Calculations on Cd₃BeS₄ (I4̄2m, #121) with r2SCAN yield an ion-clamped dielectric constant (r²SCAN) of 5.43.